A nanosheet of HfS3 (space group P21/m) (3 ML) was studied in DFT-r2SCAN, where its electron affinity equals 4.75 eV.
Within PBE0@PBE, the (11-20) surface plane of NaHFCl (space group R3m) (thickness t = 10.2 Å) is found to have an electron affinity of 1.50 eV.
A nanosheet of ordered GeTe0.5S0.5 was studied in SCAN, where its electron affinity equals 3.40 eV.
The (11-20) surface plane of wurtzite GaAs (thickness t = 12.2 Å) was studied in RPBE, where its electron affinity equals 3.63 eV. In the lab, GaAs (F-43m) shows an electron affinity of 4.05 eV (revised for more recent band gap values).